Compound & Symmetry & Method & Result & expt. \\
\hline
TbTmCu2O2Se2 & P4mm & r2SCAN shifted to the HSE06 gap & refractive index for 589 nm light polarised normal to the c axis 2.82; refractive index at 589 nm for light polarized along c 2.68 & - \\
C14H14Cu2I2N4 & C2/c & r2SCAN+rVV10 shifted to the HSE06 gap & RI at 589 nm (almost normal to the bc plane) 1.95; b-axis refractive index at 589 nm 2.52; RI at 589 nm (8° from the c axis) 2.80 & - \\
B13 C2 Li1 & Imma & r2SCAN shifted to the HSE06 gap & refractive index n$_{a}$ at 589 nm 2.61; b-axis refractive index at 589 nm 2.79; refractive index at 589 nm for light polarized along c 2.65 & - \\
Eu2 Ge1 I6 & P$\bar{3}$1m & r2SCAN+rVV10 shifted to the HSE06 gap & refractive index for 589 nm light polarised normal to the c axis 2.18; refractive index at 589 nm for light polarized along c 2.09 & - \\
Au2 Fr1 K1 & Amm2 & r2SCAN shifted to the HSE06 gap & refractive index n$_{a}$ at 589 nm 2.77; b-axis refractive index at 589 nm 2.88; refractive index at 589 nm for light polarized along c 2.50 & - \\
Cs2 Cu2 Hf1 Te4 & C222 & r2SCAN+rVV10 shifted to the HSE06 gap & refractive index n$_{a}$ at 589 nm 2.81; b-axis refractive index at 589 nm 2.65; refractive index at 589 nm for light polarized along c 2.80 & - \\
Ba1 Rb2 Se4 Zn2 & C2/m & r2SCAN+rVV10 shifted to the HSE06 gap & RI at 589 nm (4° from the c axis) 2.26; RI at 589 nm (almost normal to the bc plane) 2.30; b-axis refractive index at 589 nm 2.31 & - \\
Ce3 K3 Na1 S8 & R$\bar{3}$m & r2SCAN+rVV10 shifted to the HSE06 gap & refractive index for 589 nm light polarised normal to the c axis 3.05; refractive index at 589 nm for light polarized along c 2.39 & - \\
Sb2 Se6 Tl3 Tm1 & C2/m & r2SCAN+rVV10 shifted to the HSE06 gap & RI at 589 nm (9° from the c axis) 4.96; RI at 589 nm (almost normal to the bc plane) 4.96; b-axis refractive index at 589 nm 5.07 & - \\
Al1 Au2 Ni1 O6 & C2/c & r2SCAN+U shifted to the HSE06 gap & principal refractive index at 589 nm (axis nearly normal to the ab plane) 2.51; b-axis refractive index at 589 nm 3.05; refractive index for 589 nm light polarised at an angle of 3° to the a-axis 3.06 & - \\
La(OH)2Cl & Pnma & r2SCAN shifted to the HSE06 gap & refractive index n$_{a}$ at 589 nm 1.82; b-axis refractive index at 589 nm 1.83; refractive index at 589 nm for light polarized along c 1.81 & - \\
Hf1 La2 N5 V1 & Cmc2$_{1}$ & r2SCAN shifted to the HSE06 gap & refractive index n$_{a}$ at 589 nm 3.24; b-axis refractive index at 589 nm 3.15; refractive index at 589 nm for light polarized along c 2.97 & - \\
melilite-type Ca$_{2}$BeSi$_{2}$O$_{7}$ & - & r2SCAN shifted to the HSE06 gap & refractive index for 589 nm light polarised normal to the c axis 1.67; refractive index at 589 nm for light polarized along c 1.69 & refractive index = 1.664 (gugiaite, at 589 nm, in the basal plane), refractive index = 1.672 (gugiaite, at 589 nm, along c) \\
VF$_{3}$·2H$_{2}$O & P2$_{1}$/c & r2SCAN+U+rVV10 shifted to the HSE06 gap & refractive index for 589 nm light polarised at an angle of 30° to the a-axis 1.49; b-axis refractive index at 589 nm 1.53; RI at 589 nm (12° from the c axis) 1.54 & - \\
C$_{20}$H$_{13}$Br$_{2}$P & P$\bar{1}$ & r2SCAN+rVV10 shifted to the HSE06 gap & principal refractive index at 589 nm (axis nearly normal to the ab plane) 1.84; refractive index for 589 nm light polarised at an angle of 16° to the a-axis 1.93; n (λ = 589 nm, E at 7° to b) 2.12 & - \\
Ac1 Br2 H1 & P6$_{3}$/mmc & r2SCAN+rVV10 shifted to the HSE06 gap & refractive index for 589 nm light polarised normal to the c axis 2.03; refractive index at 589 nm for light polarized along c 1.95 & - \\
C$_{8}$H$_{10}$Cl$_{2}$O$_{2}$Ru & P$\bar{1}$ & r2SCAN+rVV10 shifted to the HSE06 gap & refractive index for 589 nm light polarised at an angle of 25° to the a-axis 1.84; RI at 589 nm (31° from the c axis) 1.88; RI at 589 nm (64° from the c axis) 1.99 & - \\
Ag1 Cl2 I1 Pb1 & P2$_{1}$/m & r2SCAN shifted to the HSE06 gap+SOC & principal refractive index at 589 nm (axis nearly normal to the ab plane) 2.31; refractive index for 589 nm light polarised at an angle of 7° to the a-axis 2.42; b-axis refractive index at 589 nm 2.45 & - \\
Br6 Hg1 Pa1 Tl2 & P1 & r2SCAN+rVV10 shifted to the HSE06 gap & refractive index for 589 nm light polarised at an angle of 24° to the a-axis 1.98; RI at 589 nm (18° from the c axis) 2.03; n (λ = 589 nm, E at 47° to b) 2.07 & - \\
BaPbHgO2Br2 & Cm & r2SCAN+rVV10 shifted to the HSE06 gap & principal refractive index at 589 nm (axis nearly normal to the ab plane) 2.14; b-axis refractive index at 589 nm 2.17; refractive index for 589 nm light polarised at an angle of 6° to the a-axis 2.21 & - \\
K3Ce2ErS6 & C2/m & r2SCAN+rVV10 shifted to the HSE06 gap & n(589 nm, E ⊥ ab) 1.99; refractive index n$_{a}$ at 589 nm 2.10; b-axis refractive index at 589 nm 2.10 & - \\
Ag1 Ca1 F6 La1 & P3 & r2SCAN shifted to the HSE06 gap & refractive index for 589 nm light polarised normal to the c axis 1.62; refractive index at 589 nm for light polarized along c 1.63 & - \\
Br1 Ga2 I1 Te2 & Cm & r2SCAN shifted to the HSE06 gap+SOC & refractive index at 589 nm for light polarized along c 2.48; index of refraction for 589 nm light polarized perpendicular to the bc-plane 2.59; b-axis refractive index at 589 nm 2.76 & - \\
Cu3 Fe1 O6 & Cmmm & r2SCAN+U shifted to the HSE06 gap & refractive index n$_{a}$ at 589 nm 4.67; b-axis refractive index at 589 nm 4.81; refractive index at 589 nm for light polarized along c 4.13 & - \\
Au1 Cs2 Cu2 I6 & C2/m & r2SCAN+rVV10 shifted to the HSE06 gap & b-axis refractive index at 589 nm 1.08; RI at 589 nm (29° from the c axis) 2.00; refractive index for 589 nm light polarised at an angle of 36° to the a-axis 2.23 & - \\
Cu3VSeS3 & R3m & r2SCAN shifted to the HSE06 gap & refractive index for 589 nm light polarised normal to the c axis 3.12; refractive index at 589 nm for light polarized along c 3.18 & - \\
CaCO3 & Ama2 & r2SCAN shifted to the HSE06 gap & refractive index n$_{a}$ at 589 nm 1.70; b-axis refractive index at 589 nm 1.53; refractive index at 589 nm for light polarized along c 1.67 & CaCO3 (calcite): refractive index = 1.658 (single crystal, in the basal plane, visible light, exact wavelength uncertain); CaCO3 (calcite, R-3c): refractive index = 1.4864 (single crystal, at 589 nm, along c, 293 K) \\
La1 Np1 O2 S1 & P3m1 & r2SCAN shifted to the HSE06 gap & refractive index for 589 nm light polarised normal to the c axis 3.00; refractive index at 589 nm for light polarized along c 2.77 & - \\
As1 Ca4 Cl1 Se2 & I4/mmm & r2SCAN+rVV10 shifted to the HSE06 gap & refractive index for 589 nm light polarised normal to the c axis 2.50; refractive index at 589 nm for light polarized along c 2.64 & - \\
Br3 Cr1 In1 & P2$_{1}$/c & r2SCAN+U+rVV10 shifted to the HSE06 gap & RI at 589 nm (41° from the c axis) 2.23; b-axis refractive index at 589 nm 2.34; refractive index for 589 nm light polarised at an angle of 46° to the a-axis 2.35 & - \\
Rb2 Se1 & Pnma & r2SCAN+rVV10 shifted to the HSE06 gap & refractive index n$_{a}$ at 589 nm 2.01; b-axis refractive index at 589 nm 2.00; refractive index at 589 nm for light polarized along c 2.03 & - \\
Li1 S2 Sc1 & R$\bar{3}$m & r2SCAN shifted to the HSE06 gap & refractive index for 589 nm light polarised normal to the c axis 2.64; refractive index at 589 nm for light polarized along c 2.45 & - \\